Computed values

Within PBE+U, CsNa₂CoF₅ in P4/mbm is found to have a largest spin moment on one atom of 2.730 μB.